Task: estimate the LDA result for an As_{Se} center (site 3 of 3) in trigonal ordered Mg0.25Cd0.75Se0.75Te0.25 (P3m1) (1-in-12 replacement) (remark: doubtful: it includes the strain energy of another functional's geometry).
Answer: substitution energy 1.7 eV

Task: estimate the WC result for a Pb_{Tl} center (site 1 of 2) in monoclinic ordered K0.5Na0.5TlO (Cm) (1-in-12 replacement).
Answer: calculated widest band gap in the vicinity of the Fermi level 0.909 eV and calculated electronic gap between occupied and empty levels 0.000 eV

Task: estimate the optPBE-vdW result for the (110) surface of RuIr2Co (P4/mmm) (5.7 Å film) (remark: doubtful: it includes the strain energy of another functional's geometry).
Answer: E_surf 3.0 J/m²

Q: What does HSE give for the orthorhombic B3W2 (100) surface (Imm2) (slab thickness = 12.1 Å)?
A: The calculated band-gap energy is 0.0 eV.

Task: estimate the HSE result for NaCdAs (F-43m) (remark: doubtful: the gap is so narrow that the bands may be inverted).
Answer: average electron effective mass 0.02 m0

Q: What does LDA give for Nb substituting for Mo in TaWMo2Se8 (Imm2) (1 in 4) (remark: doubtful: the cells may differ in a second way, such as a distortion that only some of them made, so their differences needn't come from the stated change)?
A: The near-Fermi-level density of states (DOS, window half-width ≈ 0.4 eV) is 0.447 states/eV per atom.

Task: estimate the LDA result for a neutral S vacancy (site 3 of 5) in a sheet of Sn2PtS5Se (27-atom cell) (remark: doubtful).
Answer: CBM depth below vacuum 4.9 eV

Q: What does HSE06+D3(BJ) give for RhTe6Br3 (R-3c)?
A: The calculated widest band gap in the vicinity of the Fermi level is 1.696 eV and the calculated electronic gap between occupied and empty levels is 1.696 eV.

Q: What does r2SCAN+rVV10 give for the (10-10) surface of Ni6Cu3Sn2Sb (P-3m1) (3.6 Å film)?
A: The E_surf is 1.8 J/m².

Task: estimate the HSE result for the trigonal Cu2P2U (11-20) surface (P-3m1) (slab thickness = 3.8 Å) (remark: doubtful).
Answer: calculated band-gap energy 0.7 eV

Q: What does r²SCAN give for Zn substituting for Cu in KCuTe (P63/mmc) (1 in 8) (remark: doubtful: the moment doesn't fit the electron count, so bands are partly filled on this k-mesh)?
A: The total magnetic moment per cell is 0.776 μ_B and the largest on-site spin moment is 0.128 μ_B.

Task: estimate the vdW-DF2 result for a neutral Sr vacancy in Sr2IrGaO6 (C2/m) (30-atom cell).
Answer: near-Fermi-level density of states (DOS, window half-width ≈ 0.4 eV) 0.566 states/eV per atom, near-EF spin polarization -2.79 %, total magnetic moment per cell 2.976 μ_B and largest on-site spin moment 0.626 μ_B

Q: What does rVV10 give for the tetragonal CaNbRh2 (110) surface (P4/mmm) (slab thickness = 6.7 Å)?
A: The E_surf is 1.5 J/m².

Q: What does rev-vdW-DF2 give for the orthorhombic Ca3CuRh (001) surface (Pmmn) (slab thickness = 12.9 Å) (remark: doubtful: it includes the strain energy of another functional's geometry)?
A: The E_surf is 0.7 J/m².

Q: What does r²SCAN give for the hexagonal IrSrZn2 (10-10) surface (P63/mmc) (slab thickness = 11.2 Å)?
A: The E_surf is 1.1 J/m².

Q: What does HSE give for a Sr_{Ba} center (10-fold site) in orthorhombic B2Ba4N4O (Cmce) (1-in-16 replacement)?
A: The calculated widest band gap in the vicinity of the Fermi level is 3.990 eV and the calculated electronic gap between occupied and empty levels is 3.990 eV.